Computed values

Compound; Symmetry; System; Functional; Remark; Result
Rh3NiAl6; Amm2; pressurized to 4 GPa; PBEsol; -; density of states within about 0.2 eV of the Fermi level 0.439 states/eV per atom
Mn2AlPt; P4/mmm; -; HSE06; not the ground state; energy of formation -0.59 eV per atom
Gd6GeTe3Se2; C2/m; -; r2SCAN; not the ground state; "density of states within about 0.4 eV of the Fermi level 0.600 states/eV per atom; spin polarisation near the Fermi level -27.83 %; shear modulus (Hill average) 36.60 GPa; Young's modulus (Hill average) 92.58 GPa; largest spin moment on one atom 7.104 μB; Poisson's ratio (Hill average) 0.265"
HgZn3S3Te; R3m; (0001)-plane biaxial strain: -0.8%; PET-MAD-S 1.6 (machine-learned potential); -; "energy relative to the unstrained cell 0.911 meV/atom; mean in-plane stress, positive in tension -0.799 GPa"
CsRbAgBi; P21/m; -; PET-MAD-S 1.6 (machine-learned potential); -; volume 41.8 Å³ per atom
B20 chromium monogermanide; -; -; PBEsol; -; volume 13.0 Å³ per atom
C4H16B5NO11; P1; -; HSE12; -; calculated smallest direct gap 7.712 eV
HfSn4S8Se2; C2/m; -; HSE06+D3(BJ); -; calculated smallest direct gap 1.832 eV